Calculated properties

r2SCAN+rVV10 predicts that an adsorbed Rh3 cluster on an α-cristobalite SiO$_{2}$(101) slab with areal densities of 2.4 nm⁻² for OSi(CH3)3 and 2.4 nm⁻² for OH (remark: this method missed its lab check; reactions weren't searched for, so a lower one may exist) has an energy of a form that breaks surface bonds, relative to the lowest intact form of -1.88 eV.